Relaxed structures from a DFT study of one Sc atom on free-standing monolayer 1H-WSe2 with O in place of one Se of the upper face

They can include metastable forms and reference structures, such as a clean host or a free molecule. Learned potentials proposed many of the starting structures, and made any amorphous part.

A slab (OScSe53W27, net moment 1 μB), relaxed in r2SCAN+rVV10:
82
Lattice="14.8463 8.5715 0 -14.8463 8.5715 0 0 0 17" pbc="T T F"
Se -0.002 0.048 6.245
Se -1.676 2.879 6.396
Se 1.673 2.878 6.397
Se -3.321 5.718 6.447
Se -0.002 5.733 6.424
Se 3.317 5.718 6.447
Se -11.548 8.578 6.414
Se 11.544 8.578 6.413
Se -0.002 11.373 6.434
Se -6.619 5.715 6.467
Se 6.616 5.715 6.467
Se -8.262 8.575 6.472
Se -4.963 8.57 6.467
Se -1.664 8.563 6.459
Se 1.661 8.563 6.459
Se 4.959 8.57 6.467
Se 8.258 8.575 6.471
Se -9.886 11.429 6.455
Se -6.592 11.43 6.474
Se -3.303 11.42 6.454
Se 3.299 11.42 6.453
Se 6.588 11.43 6.473
Se 9.882 11.429 6.454
Se -4.925 14.288 6.466
Se -1.6 14.262 6.504
Se 1.597 14.263 6.503
Se 4.922 14.288 6.465
W -1.602 0.955 8.01
W 1.597 0.955 8.011
W -3.3 3.807 8.101
W -0.002 3.808 8.06
W 3.297 3.807 8.102
W 6.601 3.81 8.131
W -1.658 6.65 8.108
W 1.654 6.65 8.108
W -11.569 6.704 8.114
W -8.272 6.667 8.132
W -4.961 6.662 8.127
W 4.958 6.662 8.128
W 8.268 6.667 8.132
W 11.567 6.704 8.114
W -9.938 9.526 8.118
W -6.607 9.523 8.136
W -3.311 9.524 8.129
W -0.002 9.502 8.124
W 3.308 9.525 8.129
W 6.604 9.523 8.135
W 9.934 9.526 8.117
W -1.615 12.28 8.12
W 1.612 12.28 8.119
W -4.932 12.383 8.136
W 4.928 12.383 8.135
W 8.242 12.381 8.13
W -0.001 15.469 8.081
O -0.004 0.176 9.111
Se -1.617 2.819 9.726
Se 1.612 2.819 9.727
Se -4.935 2.857 9.782
Se 4.931 2.857 9.783
Se -6.614 5.715 9.794
Se -3.3 5.699 9.779
Se -0.002 5.688 9.757
Se 3.296 5.699 9.779
Se 6.611 5.716 9.795
Se -1.658 8.542 9.782
Se 1.655 8.543 9.782
Se -11.66 8.592 9.779
Se -8.282 8.577 9.79
Se -4.958 8.564 9.796
Se 4.954 8.564 9.796
Se 8.278 8.577 9.79
Se 11.656 8.593 9.777
Se -6.596 11.432 9.797
Se -3.296 11.419 9.806
Se -0.002 11.367 9.82
Se 3.292 11.42 9.805
Se 6.592 11.432 9.796
Se -4.917 14.301 9.788
Se -1.623 14.288 9.788
Se 1.623 14.285 9.788
Se 4.914 14.301 9.788
Sc 0.006 16.147 10.755

A slab (OScSe53W27, net moment 1 μB), relaxed in r2SCAN+rVV10:
82
Lattice="14.8463 8.5715 0 -14.8463 8.5715 0 0 0 17" pbc="T T F"
Se 14.794 8.565 6.245
Se -1.668 2.872 6.412
Se 4.985 2.902 6.433
Se 9.87 5.722 6.424
Se 8.223 8.603 6.446
Se 11.505 8.599 6.396
Se -3.303 11.427 6.447
Se -1.666 14.271 6.396
Se 1.634 14.299 6.413
Se 1.684 2.842 6.502
Se -4.967 2.886 6.454
Se -6.615 5.738 6.473
Se -3.308 5.72 6.47
Se -0.001 5.709 6.465
Se 3.294 5.736 6.454
Se 6.588 5.747 6.459
Se -9.923 5.752 6.465
Se -11.563 8.644 6.502
Se -8.251 8.591 6.453
Se -4.953 8.579 6.467
Se -1.652 8.572 6.466
Se 1.641 8.58 6.473
Se 4.932 8.599 6.467
Se -6.596 11.439 6.458
Se -0.004 11.434 6.454
Se 3.278 11.455 6.472
Se 6.576 11.462 6.466
W 13.208 9.496 8.01
W -0.038 15.298 8.011
W 1.44 0.855 8.08
W -6.612 3.83 8.13
W -3.293 3.793 8.116
W -0.034 3.789 8.114
W 3.393 3.845 8.12
W 6.606 3.837 8.124
W -8.27 6.699 8.135
W -4.956 6.678 8.135
W -1.651 6.665 8.131
W 1.646 6.666 8.135
W 4.931 6.692 8.129
W 8.248 6.698 8.108
W 11.537 6.685 8.06
W -6.605 9.532 8.128
W -3.3 9.535 8.127
W -0.009 9.537 8.13
W 3.285 9.547 8.135
W 9.888 9.542 8.101
W -9.839 9.623 8.119
W 6.586 9.552 8.127
W -4.942 12.401 8.108
W -1.658 12.401 8.102
W 1.617 12.431 8.117
W 4.926 12.417 8.131
W 3.246 15.254 8.114
O 14.683 8.502 9.109
Se 11.586 8.578 9.725
Se -1.645 14.353 9.727
Se -1.624 2.768 9.777
Se 1.65 2.849 9.789
Se -4.952 2.861 9.781
Se 4.991 2.905 9.82
Se -6.614 5.734 9.796
Se -3.3 5.701 9.79
Se -0.008 5.694 9.787
Se 3.298 5.731 9.806
Se 9.909 5.745 9.757
Se -9.938 5.753 9.788
Se 6.609 5.752 9.782
Se -11.572 8.611 9.787
Se -8.254 8.598 9.805
Se -4.95 8.586 9.796
Se -1.655 8.576 9.794
Se 1.638 8.583 9.796
Se 4.94 8.598 9.796
Se 8.25 8.595 9.779
Se -6.581 11.454 9.782
Se -3.297 11.455 9.779
Se -0.019 11.46 9.782
Se 3.266 11.471 9.79
Se 6.579 11.457 9.794
Se 1.565 14.389 9.779
Sc 0.854 0.512 10.755

A slab (OScSe53W27, net moment 1 μB), relaxed in r2SCAN+rVV10:
82
Lattice="14.8463 8.5715 0 -14.8463 8.5715 0 0 0 17" pbc="T T F"
Sc -1.778 1.027 5.833
Se -14.817 8.554 7.491
Se -4.964 2.865 7.797
Se -1.661 2.886 7.758
Se 1.67 2.85 7.768
Se 4.957 2.863 7.822
Se -9.898 5.714 7.81
Se -6.605 5.721 7.831
Se -3.308 5.724 7.82
Se 0.008 5.725 7.809
Se 3.302 5.714 7.83
Se 6.597 5.716 7.836
Se -11.544 8.589 7.773
Se -8.251 8.577 7.829
Se -4.952 8.575 7.842
Se -1.652 8.571 7.836
Se 1.651 8.573 7.837
Se 4.943 8.572 7.842
Se 8.235 8.573 7.82
Se 11.517 8.566 7.758
Se -6.599 11.426 7.837
Se -3.298 11.426 7.83
Se -0.001 11.417 7.822
Se 3.293 11.428 7.829
Se 6.589 11.43 7.831
Se -4.954 14.273 7.809
Se -1.634 14.271 7.768
Se 1.636 14.273 7.774
W -1.551 0.895 9.343
W 1.556 0.904 9.372
W 0.019 3.786 9.446
W -11.575 6.682 9.441
W -3.269 15.233 9.446
W -0.005 15.343 9.372
W -6.599 3.81 9.491
W -3.308 3.793 9.464
W 3.29 3.79 9.478
W 6.598 3.809 9.499
W -8.263 6.671 9.49
W -4.951 6.664 9.499
W -1.648 6.653 9.488
W 1.648 6.66 9.494
W 4.946 6.663 9.504
W 8.261 6.672 9.488
W -9.921 9.528 9.478
W -6.607 9.524 9.504
W -3.298 9.527 9.504
W -0.001 9.524 9.5
W 3.294 9.53 9.504
W 6.6 9.526 9.499
W 9.907 9.539 9.464
W -4.944 12.385 9.494
W -1.637 12.398 9.478
W 1.634 12.398 9.478
W 4.937 12.391 9.49
O -0.011 0.005 10.372
Se -4.935 2.849 11.148
Se -1.612 2.76 11.074
Se 1.611 2.767 11.106
Se -9.941 5.739 11.138
Se 0 5.672 11.141
Se 9.934 5.735 11.141
Se -11.649 8.582 11.099
Se 11.649 8.587 11.074
Se -1.59 14.364 11.106
Se 1.589 14.368 11.099
Se 4.931 2.849 11.153
Se -6.61 5.714 11.158
Se -3.291 5.685 11.151
Se 3.288 5.688 11.158
Se 6.61 5.719 11.161
Se -8.28 8.574 11.158
Se -4.951 8.57 11.168
Se -1.649 8.559 11.161
Se 1.646 8.565 11.166
Se 4.949 8.574 11.168
Se 8.277 8.578 11.151
Se -6.595 11.434 11.166
Se -0.002 11.447 11.153
Se 6.592 11.438 11.158
Se -3.282 11.45 11.158
Se 3.28 11.454 11.158

A slab (OScSe53W27, net moment 1 μB), relaxed in r2SCAN+rVV10:
82
Lattice="14.8463 8.5715 0 -14.8463 8.5715 0 0 0 17" pbc="T T F"
Sc -0.043 1.926 6.096
Se 0.067 16.827 6.968
Se 1.803 2.937 7.354
Se -1.838 2.981 7.366
Se -11.516 8.566 7.44
Se -0.004 5.742 7.516
Se 9.893 5.711 7.521
Se -3.342 5.769 7.545
Se 3.333 5.761 7.528
Se -8.241 8.575 7.545
Se 11.583 8.609 7.505
Se -9.848 11.444 7.522
Se 0.001 11.397 7.549
Se 9.835 11.441 7.542
Se -1.647 14.21 7.475
Se 1.646 14.212 7.485
Se 4.957 14.27 7.527
Se -6.614 5.726 7.566
Se 6.614 5.73 7.563
Se -4.961 8.587 7.576
Se -1.658 8.582 7.56
Se 1.658 8.586 7.556
Se 4.963 8.585 7.577
Se 8.257 8.583 7.553
Se -6.588 11.434 7.562
Se -3.302 11.416 7.561
Se 3.3 11.416 7.562
Se 6.586 11.431 7.573
W 1.522 0.891 8.946
W -1.477 1.04 9.026
W -0.064 3.746 9.085
W -3.255 15.216 9.138
W 3.266 15.24 9.133
W -0.012 15.291 9.061
W -6.616 3.823 9.234
W -3.344 3.833 9.183
W 3.334 3.831 9.166
W 6.608 3.817 9.22
W -8.272 6.677 9.216
W -4.97 6.681 9.237
W -1.66 6.666 9.203
W 1.668 6.668 9.196
W 4.958 6.671 9.229
W 8.275 6.68 9.216
W -9.923 9.533 9.172
W -6.614 9.535 9.233
W -3.302 9.527 9.239
W 0.001 9.514 9.229
W 3.3 9.527 9.238
W 6.616 9.529 9.239
W 9.924 9.54 9.195
W -4.939 12.397 9.219
W -1.634 12.375 9.205
W 1.636 12.374 9.209
W 4.933 12.39 9.226
O -0.008 0.016 9.977
Se 1.591 2.746 10.692
Se -11.71 8.601 10.739
Se 11.73 8.597 10.746
Se -1.643 2.808 10.781
Se 0.006 5.627 10.799
Se -1.589 14.357 10.808
Se 1.583 14.368 10.801
Se 4.923 2.849 10.856
Se -4.94 2.852 10.876
Se -6.627 5.729 10.9
Se -3.3 5.708 10.88
Se 3.289 5.689 10.871
Se 6.62 5.723 10.887
Se -9.961 5.753 10.858
Se 9.96 5.752 10.86
Se 1.649 8.548 10.891
Se -8.305 8.587 10.875
Se -4.965 8.585 10.904
Se -1.648 8.551 10.893
Se 4.96 8.573 10.901
Se 8.303 8.581 10.885
Se -6.593 11.448 10.893
Se -0.001 11.432 10.889
Se 3.281 11.447 10.896
Se 6.585 11.441 10.901
Se -3.286 11.451 10.89

A slab (OScSe53W27, net moment 3 μB), relaxed in r2SCAN+rVV10:
82
Lattice="14.8463 8.5715 0 -14.8463 8.5715 0 0 0 17" pbc="T T F"
Sc -0.001 3.799 5.876
Se -0.001 17.107 7.514
Se -1.694 2.809 7.705
Se 1.691 2.809 7.705
Se -0.001 5.727 7.735
Se -11.547 8.552 7.735
Se 11.544 8.552 7.735
Se -1.639 14.25 7.738
Se 1.637 14.25 7.738
Se -6.604 5.695 7.794
Se -3.31 5.693 7.768
Se 3.308 5.693 7.768
Se 6.602 5.695 7.794
Se -8.252 8.552 7.788
Se -4.954 8.552 7.8
Se -1.66 8.554 7.788
Se 1.658 8.554 7.788
Se 4.952 8.552 7.8
Se 8.25 8.552 7.788
Se -9.881 11.412 7.774
Se -6.595 11.405 7.794
Se -3.298 11.407 7.788
Se -0.001 11.395 7.78
Se 3.296 11.407 7.789
Se 6.593 11.405 7.794
Se 9.879 11.412 7.774
Se -4.955 14.258 7.771
Se 4.952 14.258 7.771
W -13.304 9.425 9.33
W 13.302 9.425 9.33
W -0.001 15.324 9.334
W -3.304 3.784 9.43
W -0.001 3.762 9.37
W 3.301 3.784 9.43
W -1.667 6.633 9.443
W 1.665 6.633 9.443
W -9.924 9.506 9.433
W 9.921 9.506 9.433
W -1.637 12.371 9.438
W 1.635 12.371 9.438
W -3.28 15.222 9.405
W 3.278 15.222 9.405
W -8.263 6.648 9.452
W -4.947 6.638 9.458
W 4.944 6.638 9.458
W 8.261 6.648 9.452
W -6.608 9.503 9.462
W -3.3 9.508 9.461
W -0.001 9.495 9.452
W 3.298 9.508 9.461
W 6.606 9.503 9.462
W -8.247 12.358 9.456
W -4.942 12.366 9.453
W 4.94 12.366 9.453
W 8.244 12.358 9.456
O -0.001 17.107 10.368
Se -1.603 2.749 11.032
Se 1.601 2.749 11.032
Se -0.001 5.64 11.072
Se -6.608 5.695 11.12
Se -3.292 5.667 11.119
Se 3.29 5.667 11.119
Se 6.606 5.695 11.12
Se -4.952 8.548 11.124
Se -1.649 8.537 11.118
Se 1.647 8.537 11.118
Se 4.95 8.548 11.124
Se -11.65 8.557 11.056
Se -8.283 8.555 11.114
Se 8.281 8.555 11.114
Se 11.647 8.557 11.056
Se -9.916 11.399 11.108
Se -6.595 11.412 11.123
Se -3.283 11.427 11.118
Se -0.001 11.415 11.11
Se 3.281 11.427 11.118
Se 6.592 11.412 11.123
Se 9.914 11.399 11.108
Se -4.914 14.283 11.103
Se -1.592 14.34 11.059
Se 1.59 14.34 11.059
Se 4.912 14.283 11.103

A slab (OScSe53W27, net moment 1 μB), relaxed in r2SCAN+rVV10:
82
Lattice="14.8463 8.5715 0 -14.8463 8.5715 0 0 0 17" pbc="T T F"
Se -0.026 16.51 5.329
Sc -0.002 0.942 7.019
Se -1.635 2.814 8.283
Se 1.635 2.817 8.279
Se -6.605 5.725 8.322
Se -3.297 5.713 8.32
Se -0.001 5.708 8.321
Se 3.296 5.714 8.319
Se 6.604 5.726 8.321
Se -11.607 8.567 8.277
Se -8.266 8.581 8.32
Se -4.943 8.585 8.333
Se -1.646 8.584 8.338
Se 1.645 8.585 8.338
Se 4.942 8.586 8.332
Se 8.265 8.582 8.321
Se 11.606 8.567 8.277
Se -9.891 11.428 8.307
Se -6.587 11.437 8.324
Se 6.585 11.437 8.325
Se 9.89 11.428 8.309
Se -3.272 11.462 8.338
Se -0.001 11.46 8.345
Se 3.27 11.463 8.338
Se -4.927 14.295 8.32
Se 4.925 14.295 8.321
Se -1.572 14.372 8.334
Se 1.569 14.373 8.335
O 0.002 17.129 8.804
W -6.6 3.813 9.981
W -3.298 3.782 9.965
W 0.001 3.769 9.964
W 3.296 3.783 9.964
W 6.599 3.813 9.98
W -11.583 6.699 9.976
W -8.265 6.676 9.984
W -4.945 6.667 9.988
W -1.647 6.656 9.989
W 1.646 6.657 9.988
W 4.944 6.667 9.987
W 8.264 6.676 9.983
W 11.58 6.697 9.975
W -13.298 9.391 9.951
W 13.299 9.382 9.954
W -9.944 9.527 9.971
W -6.608 9.531 9.988
W -3.293 9.544 10
W -0.001 9.541 10.005
W 3.292 9.545 10
W 6.606 9.532 9.989
W 9.943 9.527 9.972
W -4.938 12.398 9.993
W -1.628 12.438 10.005
W 1.625 12.438 10.005
W 4.936 12.398 9.993
W -0.005 15.474 10.023
Se -1.618 2.739 11.597
Se 1.618 2.742 11.599
Se -4.935 2.854 11.638
Se 4.934 2.855 11.637
Se -9.925 5.738 11.647
Se -6.606 5.721 11.647
Se -3.293 5.682 11.644
Se 0 5.672 11.642
Se 3.292 5.683 11.643
Se 6.604 5.721 11.646
Se 9.922 5.737 11.647
Se -11.638 8.579 11.646
Se -8.283 8.585 11.641
Se 8.281 8.584 11.642
Se 11.637 8.576 11.648
Se -4.952 8.577 11.653
Se -1.65 8.569 11.66
Se 1.649 8.569 11.66
Se 4.951 8.577 11.653
Se -6.598 11.439 11.651
Se 6.597 11.439 11.652
Se -3.284 11.463 11.663
Se -0.001 11.46 11.671
Se 3.281 11.464 11.663
Se -1.597 14.399 11.663
Se 1.591 14.4 11.661

A slab (OScSe53W27, net moment 1 μB), relaxed in r2SCAN+rVV10:
82
Lattice="14.8463 8.5715 0 -14.8463 8.5715 0 0 0 17" pbc="T T F"
Se 14.239 8.911 5.409
Sc -14.309 8.262 7.32
Se -4.928 2.846 8.241
Se -1.602 2.759 8.232
Se 1.596 2.784 8.226
Se 4.941 2.86 8.236
Se -9.921 5.73 8.239
Se -6.599 5.714 8.24
Se -3.285 5.681 8.241
Se -0.004 5.685 8.241
Se 3.289 5.688 8.241
Se 6.606 5.72 8.239
Se 9.922 5.734 8.241
Se -11.635 8.596 8.247
Se -8.269 8.58 8.24
Se -4.945 8.57 8.241
Se -1.649 8.565 8.239
Se 1.649 8.565 8.239
Se 4.954 8.572 8.241
Se 8.285 8.578 8.241
Se 11.657 8.581 8.232
Se -6.591 11.435 8.239
Se -0.005 11.436 8.236
Se 3.283 11.445 8.239
Se 6.6 11.432 8.24
Se -3.28 11.453 8.241
Se -1.612 14.37 8.226
Se 1.586 14.352 8.247
W -1.446 0.836 9.871
W 1.469 0.912 9.926
W -6.591 3.807 9.903
W -3.267 3.766 9.906
W 0.001 3.762 9.905
W 3.274 3.769 9.902
W 6.597 3.812 9.902
W -11.584 6.69 9.908
W -8.262 6.673 9.9
W -4.94 6.655 9.902
W -1.647 6.652 9.903
W 1.645 6.651 9.902
W 4.946 6.658 9.901
W 8.263 6.674 9.903
W 11.59 6.692 9.906
W -9.933 9.536 9.903
W -6.605 9.525 9.9
W -3.292 9.533 9.901
W -0.001 9.526 9.901
W 3.296 9.532 9.9
W 6.614 9.524 9.902
W 9.953 9.52 9.907
W -4.936 12.395 9.902
W -1.626 12.426 9.903
W 1.622 12.408 9.903
W 4.938 12.393 9.9
W -0.054 15.417 9.926
O -14.837 8.568 11.033
Se -1.607 2.749 11.564
Se -4.929 2.848 11.566
Se 1.619 2.796 11.591
Se 4.939 2.852 11.566
Se -9.921 5.729 11.561
Se -6.601 5.716 11.563
Se -3.287 5.684 11.566
Se -0.003 5.689 11.565
Se 3.293 5.689 11.562
Se 6.603 5.718 11.566
Se 9.92 5.732 11.565
Se -11.628 8.579 11.573
Se -8.273 8.581 11.562
Se -4.947 8.571 11.561
Se -1.649 8.567 11.565
Se 1.65 8.567 11.564
Se 4.952 8.572 11.561
Se 8.281 8.579 11.566
Se 11.663 8.591 11.564
Se -6.593 11.433 11.564
Se -3.28 11.449 11.562
Se 0 11.442 11.566
Se 3.28 11.448 11.562
Se 6.597 11.432 11.563
Se -1.611 14.345 11.591
Se 1.603 14.355 11.572

A slab (OScSe53W27, net moment 1 μB), relaxed in r2SCAN+rVV10:
82
Lattice="14.8463 8.5715 0 -14.8463 8.5715 0 0 0 17" pbc="T T F"
Se -4.987 2.878 6.463
Se -1.665 2.95 6.453
Se -9.893 5.711 6.499
Se -6.603 5.737 6.497
Se 0.003 5.711 6.548
Se 6.583 5.706 6.544
Se -3.312 5.751 6.508
Se 4.918 8.544 6.527
Se 11.458 8.537 6.453
Se -11.552 8.579 6.537
Se -8.243 8.591 6.521
Se -4.941 8.61 6.527
Se -1.651 8.587 6.545
Se 1.63 8.561 6.547
Se 8.209 8.562 6.507
Se -6.6 11.449 6.547
Se 3.284 11.414 6.521
Se 6.576 11.42 6.497
Se -4.945 14.283 6.548
Se 1.64 14.284 6.537
Se -0.06 0.033 6.582
Se 1.637 2.793 6.589
Se 4.927 2.867 6.559
Se 3.278 5.677 6.566
Se -0.02 11.441 6.559
Se -3.278 11.464 6.566
Se -1.602 14.327 6.589
W -1.821 1.051 8.067
W -3.352 3.817 8.137
W 9.864 9.564 8.136
W -6.616 3.819 8.154
W -0.026 3.797 8.205
W 3.27 3.776 8.241
W 6.59 3.811 8.218
W -11.521 6.651 8.185
W -8.248 6.671 8.17
W -4.961 6.692 8.175
W -1.658 6.672 8.197
W 1.641 6.659 8.221
W 4.933 6.653 8.213
W 8.239 6.67 8.197
W 11.545 6.693 8.205
W -13.191 9.418 8.248
W -9.885 9.521 8.202
W -6.596 9.537 8.198
W -3.296 9.543 8.214
W -0.006 9.529 8.218
W 3.289 9.514 8.198
W 6.57 9.521 8.174
W -4.947 12.391 8.221
W -1.636 12.422 8.241
W 1.658 12.37 8.202
W 4.945 12.377 8.17
W 0.093 15.285 8.248
O -14.253 8.228 9.589
Se -4.984 2.876 9.827
Se -9.875 5.7 9.845
Se -6.605 5.717 9.831
Se -3.329 5.711 9.83
Se 8.235 8.598 9.83
Se 6.592 11.431 9.831
Se 1.571 2.761 9.915
Se -1.691 2.888 9.861
Se -0.018 5.71 9.87
Se 3.283 5.696 9.892
Se 6.595 5.721 9.876
Se 9.891 5.731 9.87
Se -11.483 8.533 9.877
Se -8.233 8.562 9.856
Se -4.952 8.579 9.863
Se -1.658 8.569 9.877
Se 1.646 8.572 9.879
Se 4.94 8.569 9.863
Se 11.498 8.591 9.86
Se -9.903 11.415 9.887
Se -6.602 11.43 9.879
Se 0.009 11.439 9.887
Se 3.314 11.419 9.856
Se -3.293 11.451 9.892
Se 1.714 14.248 9.877
Se -1.606 14.401 9.915
Sc 14.046 9.031 10.547

A slab (OScSe53W27, net moment 1 μB), relaxed in r2SCAN+rVV10:
82
Lattice="14.8463 8.5715 0 -14.8463 8.5715 0 0 0 17" pbc="T T F"
Se -0.048 0.628 6.232
Se -2.015 13.945 6.473
Se -1.768 3.094 6.746
Se 11.417 8.622 6.69
Se 1.719 3.002 6.804
Se -5.023 2.905 6.895
Se 9.762 5.652 6.864
Se -3.356 5.809 6.936
Se -0.014 5.812 6.904
Se 8.175 8.535 6.918
Se 6.546 5.65 6.98
Se -6.618 5.725 7.014
Se 3.303 5.72 6.978
Se 4.94 8.531 6.998
Se -5.012 8.574 7.018
Se -1.672 8.604 6.993
Se 1.655 8.579 7.01
Se -3.372 11.318 6.956
Se -9.921 11.35 7.01
Se -6.658 11.375 7.008
Se 0.082 11.409 7.023
Se 6.574 11.4 7.021
Se -11.596 8.422 7.072
Se -8.31 8.542 7.066
Se 3.328 11.399 7.088
Se 4.991 14.216 7.062
Sc -0.558 15.684 7.409
Se 1.628 14.28 7.495
W -1.749 1.11 8.249
W 1.442 1.09 8.397
W 11.491 6.703 8.36
W -0.035 3.848 8.474
W -3.343 3.867 8.542
W 9.886 9.52 8.5
W -1.673 12.318 8.535
W 3.27 3.796 8.623
W 8.223 6.633 8.597
W -1.677 6.678 8.615
W 1.634 6.654 8.634
W -4.97 12.371 8.608
W 8.25 12.364 8.647
W -8.226 6.627 8.731
W 4.944 6.627 8.664
W -4.962 6.676 8.672
W -9.997 9.477 8.693
W -6.642 9.505 8.708
W -3.344 9.502 8.678
W -0.015 9.511 8.677
W 3.332 9.459 8.698
W 6.606 9.472 8.652
W -8.29 12.342 8.674
W 1.711 12.198 8.849
W 5 12.329 8.76
W 3.52 15.072 8.881
O -0.204 0.207 9.242
W 0.954 15.756 9.505
Se -1.357 14.517 9.807
Se 11.646 8.589 10.034
Se -1.665 2.816 10.104
Se 1.52 2.827 10.191
Se -0.036 5.665 10.243
Se 8.321 8.54 10.249
Se 9.939 11.379 10.228
Se -4.853 14.334 10.188
Se 4.871 2.824 10.335
Se -3.293 5.691 10.29
Se 3.265 5.675 10.31
Se 6.614 5.687 10.318
Se -11.844 8.54 10.344
Se -1.673 8.541 10.325
Se 1.63 8.52 10.335
Se 4.99 8.497 10.346
Se -6.601 11.445 10.329
Se -3.299 11.473 10.279
Se -6.541 5.672 10.355
Se -8.315 8.566 10.374
Se -4.976 8.565 10.364
Se 3.406 11.256 10.441
Se 6.681 11.342 10.354
Se -0.1 11.401 10.358
Se -9.693 5.609 10.51
Se 2.019 13.932 10.768

A slab (OScSe53W27, net moment 1 μB), relaxed in r2SCAN+rVV10:
82
Lattice="14.8463 8.5715 0 -14.8463 8.5715 0 0 0 17" pbc="T T F"
Se 14.283 8.875 5.327
Sc -14.038 8.105 7.02
Se -1.621 2.755 8.335
Se 1.609 2.818 8.278
Se -4.928 2.851 8.346
Se 4.945 2.873 8.309
Se -9.91 5.727 8.322
Se -6.596 5.714 8.339
Se -3.291 5.682 8.339
Se -0.01 5.699 8.322
Se 3.292 5.704 8.322
Se 6.605 5.73 8.326
Se 9.91 5.739 8.321
Se -11.597 8.589 8.281
Se -8.257 8.579 8.32
Se -4.946 8.568 8.333
Se -1.655 8.566 8.326
Se 1.65 8.57 8.323
Se 4.957 8.579 8.334
Se 8.285 8.589 8.34
Se 11.654 8.606 8.335
Se -6.593 11.437 8.323
Se -3.288 11.448 8.322
Se -0.011 11.432 8.309
Se 3.293 11.441 8.32
Se 6.605 11.435 8.339
Se -1.63 14.35 8.278
Se 1.614 14.328 8.283
O -0.018 0.018 8.805
W -1.453 0.843 10.023
W 1.474 0.942 9.953
W -6.591 3.811 10.006
W -3.268 3.771 10.007
W 0.003 3.774 9.977
W 3.272 3.778 9.973
W 6.595 3.818 9.982
W -11.588 6.696 9.965
W -8.265 6.678 9.989
W -4.941 6.66 10.001
W -1.648 6.657 9.994
W 1.643 6.657 9.984
W 4.944 6.665 9.99
W 8.262 6.678 9.994
W 11.584 6.69 9.976
W -9.929 9.545 9.965
W -6.607 9.53 9.988
W -3.295 9.537 9.99
W -0.004 9.531 9.982
W 3.295 9.537 9.989
W 6.612 9.529 10.001
W 9.952 9.525 10.007
W -4.939 12.4 9.984
W -1.631 12.429 9.973
W 1.62 12.406 9.966
W 4.935 12.398 9.99
W -0.075 15.406 9.954
Se 1.603 2.785 11.648
Se 4.933 2.856 11.638
Se -9.941 5.745 11.643
Se 0 5.69 11.648
Se 3.287 5.688 11.642
Se 9.924 5.734 11.648
Se -11.67 8.612 11.599
Se -8.286 8.591 11.645
Se 1.645 8.572 11.647
Se -6.596 11.441 11.647
Se -3.278 11.461 11.642
Se -0.002 11.452 11.639
Se 3.268 11.46 11.645
Se -1.606 14.372 11.648
Se 1.558 14.381 11.599
Se -1.586 2.761 11.663
Se -4.929 2.851 11.673
Se -6.608 5.725 11.661
Se -3.284 5.692 11.664
Se 6.6 5.719 11.653
Se -4.949 8.581 11.654
Se -1.648 8.575 11.653
Se 4.946 8.576 11.654
Se 8.279 8.578 11.664
Se 11.666 8.572 11.663
Se 6.589 11.439 11.661

A slab (OScSe53W27, net moment 1 μB), relaxed in r2SCAN+rVV10:
82
Lattice="14.8463 8.5715 0 -14.8463 8.5715 0 0 0 17" pbc="T T F"
Se -14.582 8.418 6.596
Se -3.287 5.963 6.821
Se 8.038 8.436 6.821
Se -11.388 8.517 6.822
Se 1.776 14.174 6.822
Se 1.674 2.811 6.895
Se 6.545 5.644 6.937
Se -9.802 5.659 6.89
Se -6.544 5.716 6.931
Se 0.004 5.748 6.941
Se 3.276 5.673 6.939
Se 4.887 8.515 6.938
Se -8.18 8.558 6.905
Se 1.646 8.564 6.926
Se -4.931 8.652 6.938
Se -1.616 8.652 6.937
Se -9.888 11.394 6.917
Se -6.594 11.434 6.926
Se 0.034 11.437 6.917
Se 3.344 11.375 6.905
Se 6.624 11.38 6.932
Se -3.276 11.468 6.939
Se -4.977 14.264 6.941
Se -1.598 14.287 6.895
Se -4.925 2.843 6.992
Se -1.664 2.979 6.955
Se 11.433 8.522 6.955
W -11.467 6.62 8.514
W -13.047 9.384 8.462
W 0.195 15.178 8.462
Sc -1.029 0.593 8.615
W -3.191 1.841 8.627
W 3.291 3.742 8.584
W -6.614 3.818 8.603
W 0.072 3.833 8.589
W -3.271 4.314 8.616
W 4.913 6.611 8.61
W 8.165 6.615 8.612
W -8.193 6.661 8.577
W 1.647 6.674 8.605
W -4.922 6.755 8.608
W -1.647 6.763 8.611
W 9.473 9.247 8.616
W -9.84 9.474 8.567
W 3.28 9.501 8.601
W 6.534 9.456 8.608
W -6.589 9.551 8.6
W -3.27 9.582 8.61
W 0.036 9.559 8.601
W -8.261 12.331 8.601
W 4.981 12.335 8.578
W -4.957 12.379 8.605
W -1.596 12.421 8.584
W 1.722 12.354 8.567
W -3.285 15.164 8.589
O -14.42 8.325 9.581
Se 1.649 2.695 10.204
Se -4.938 2.851 10.238
Se -9.856 5.689 10.22
Se -11.489 8.495 10.213
Se 1.745 14.272 10.213
Se -1.51 14.366 10.204
Se -1.65 2.99 10.273
Se 3.267 5.646 10.264
Se 6.542 5.633 10.281
Se -6.573 5.727 10.262
Se 0.012 5.731 10.266
Se 4.879 8.522 10.276
Se 11.431 8.504 10.273
Se -8.218 8.552 10.259
Se 1.647 8.57 10.281
Se -4.941 8.656 10.276
Se -1.608 8.66 10.281
Se -9.909 11.364 10.252
Se -6.599 11.43 10.281
Se 3.331 11.411 10.26
Se 6.6 11.399 10.262
Se -3.257 11.489 10.264
Se 0.05 11.47 10.252
Se -4.958 14.266 10.265
Se -3.292 5.971 10.404
Se 8.029 8.436 10.404
